compound & system & method & remark & result \\
\hline
two-atom system of uncharged Cl and Nb in free space & lowest-energy electronic solution found, vs. two non-interacting atoms & scalar-relativistic Hartree-Fock & not checked against measurements & V(r = 2 Å) -1.788 eV \\
two-atom system of uncharged Os and Bi in free space & lowest-energy electronic solution found, vs. two non-interacting atoms & scalar-relativistic ωB97M-V & not checked against measurements & V(r = 0.45 Å) 8211.3 eV; V(r = 0.5 Å) 5702.8 eV; V(r = 0.6 Å) 2980.8 eV; V(r = 0.7 Å) 1676.4 eV; V(r = 0.8 Å) 985.0 eV; V(r = 0.9 Å) 599.9 eV \\